Simulation summary

Zn₂Ga₂O₅ (R3m) by r²SCAN → average net Bader charge per Zn atom 1.30 e, average net Bader charge per Ga atom 1.97 e, average net Bader charge per O atom -1.31 e